Ho(CO3)(OH) [P212121] | HSE06 (remark: 4f levels left out) | calculated electronic band gap 7.32 eV
Sc2RbCl6 [C2/m] | HSE06 | calculated electronic band gap 1.65 eV
GaSrF5 [C2/c] | HSE06 | calculated electronic band gap 8.35 eV
CdRa3Si2O8 [P-3m1] | HSE06 | calculated electronic band gap 4.97 eV
TiLa2P2N6 [R-3m] | HSE06 | calculated electronic band gap 1.95 eV
Sb2AsS2 [C2/m] | GW (G₀W₀@r²SCAN) | calculated electronic band gap 0.65 eV
NpZnKO5 [C2/c] | HSE06 | calculated electronic band gap 2.88 eV
GaZn2CuSe4 [R3m] | HSE06 | calculated electronic band gap 0.00 eV
Li3NiB2O6 [P-1] | HSE06 | calculated electronic band gap 3.03 eV
Ni7Sr9O21 [P1] | HSE06 | calculated electronic band gap 2.58 eV
Bi4Ni4Zr2Hf [I-42m] | r2SCAN | calculated electronic band gap 0.50 eV
SrDy2Al2O7 [I4/mmm] | HSE06 (remark: 4f levels left out) | calculated electronic band gap 5.52 eV